Calculated properties

1. amorphous SiO₂ surface with a Si-CH₃ density of 4.1 nm⁻², (cyclopentadienyl)tris(dimethylamido)hafnium adsorbed, supercell area 1.45 nm², p_gas = 10 Pa: transition-state theory on optB88-vdW//r2SCAN+rVV10 (remark: not checked against measurements; one patch of a glass that a learned potential made; the slab may have a lower form) log10 of the equilibrium fractional coverage by the intact molecule, ignoring reactions (250 °C) -5.6
2. amorphous Al₂O₃ with 7.2×10¹⁴ OH/cm², trichloro(propyl)silane adsorbed, supercell area 1.11 nm², p_gas = 10 Pa: transition-state theory on r2SCAN+rVV10 (remark: not checked against measurements; includes a surface proton's move; one patch of a glass that a learned potential made; the slab has a lower form) log10 of the equilibrium fractional coverage by the intact molecule, ignoring reactions (250 °C) -6.7
3. amorphous Si3N4 with 4.3 NH2 and 4.3 NH per nm², (1,3-cyclohexadiene)(p-cymene)ruthenium adsorbed on a full inhibitor layer of acetylacetone (enol) (bound by Hacac + NH2* → C5H7O2* + NH3; 3.4 per nm²), less one molecule per cell,, 1.16 nm² cell, gas at 10 Pa: transition-state theory on HSE06-D3(BJ)//r2SCAN+rVV10 (remark: not checked against measurements; crowded by its periodic images; one patch of a glass that a learned potential made; the slab has a lower form; with estimated vibrations) log10 of the equilibrium fractional coverage by the intact molecule, ignoring reactions (250 °C) -8.0
4. bare W(110), (benzene)(1,3-cyclohexadiene)ruthenium adsorbed, 1.13 nm² cell, gas at 10 Pa: transition-state theory on rev-vdW-DF2//r2SCAN+rVV10 (remark: this method missed its lab check on desorption; crowded by its periodic images; the adsorbed molecule has a nearly broken bond) log10 of the equilibrium fractional coverage by the intact molecule, ignoring reactions (250 °C) 0.0
5. bare Ru(0001), tricarbonyl(trimethylenemethane)ruthenium adsorbed on a full inhibitor layer of acetylacetone (enol) (bound by Hacac → C5H7O2* + ½ H2; 2.5 per nm²), less one molecule per cell,, 1.57 nm² cell, gas at 10 Pa: transition-state theory on rev-vdW-DF2//r2SCAN+rVV10 (remark: not checked against measurements; it binds more strongly between the inhibitors; with estimated vibrations) log10 of the equilibrium fractional coverage by the intact molecule, ignoring reactions (250 °C) -8.4